With rev-vdW-DF2, we obtain for a 6-monolayer-thick WS2 film stacked AbA/BcB/AbA/BcB/AbA/BcB from bottom to top (sites lettered from the bottom, anions in capitals) (remark: not checked against measurements) a lattice parameter fixed to that of the isolated monolayer of 3.170 Å, a layer-layer binding energy per vdW interface of 22.57 meV/Å², a potential step (top vacuum minus bottom vacuum) of -61.0 mV and a P_2D (out of plane, positive upward) of -0.540 pC/m.
With rev-vdW-DF2, we obtain for a parallel bilayer of BN sliding from Ab Bc to Ab Ca stacking (at +4% biaxial strain, sites lettered from the bottom, anions in capitals) (remark: not checked against measurements) an in-plane lattice constant held at that of the equally strained single layer of 2.609 Å, a change in the electrostatic potential discontinuity, top-side minus bottom-side vacuum of -326.3 mV, a half the magnitude of the change in 2D out-of-plane polarization on switching of 1.445 pC/m, a 2D stiffness coefficient C11 of a single layer of 221.4 N/m and a 2D stiffness coefficient C12 of a single layer of 25.2 N/m.
Calculations on the AbA CaC AbA BcB stacking configuration of 4-layer MoS2 (sites lettered from the bottom, anions in capitals) with DFT-LDA (remark: not checked against measurements) yield a lattice parameter fixed to that of the isolated monolayer of 3.120 Å, a potential step (top vacuum minus bottom vacuum) of -82.9 mV and a P_2D (out of plane, positive upward) of -0.734 pC/m.